Simulation summary

Q: What does HSE06 hybrid DFT give for NaPdPS4 [I4/mcm]?
A: The calculated E_g is 2.2 eV.

Task: estimate the HSE06 hybrid DFT result for F4NaRh [Cmmm].
Answer: calculated E_g 3.4 eV

Task: estimate the DD-r2SCANH with spin-orbit coupling result for Ag2PtBr6 [P-31m].
Answer: calculated E_g 1.2 eV

Task: estimate the r2SCAN meta-GGA result for CuLa2RbS2Te2 [Cmcm].
Answer: calculated E_g 1.2 eV

Q: What does HSE06 hybrid DFT give for Al2Te5 [C2/m]?
A: The calculated E_g is 1.4 eV.

Task: estimate the r2SCANh result for LiHCl2 [Pmn21].
Answer: calculated E_g 7.5 eV

Q: What does r2SCAN meta-GGA give for ILi2O6Sc [R3]?
A: The calculated E_g is 3.4 eV.

Q: What does HSE06 hybrid DFT give for 1T-CCl2Sc2?
A: The calculated E_g is 1.6 eV.

Task: estimate the HSE06 hybrid DFT result for alpha-Br3Sb.
Answer: calculated E_g 3.8 eV

Task: estimate the GW (G₀W₀@r2SCAN) result for Rb2ScInF6 [Fm-3m] (start: r²SCAN).
Answer: calculated E_g 6.5 eV

Task: estimate the HSE06 hybrid DFT result for Na2O3Zr [C2/m].
Answer: calculated E_g 6.1 eV

Q: What does r2SCAN+rVV10 give for Ba2Cd2SbAs2 [C2/m]?
A: The calculated E_g is 0.3 eV.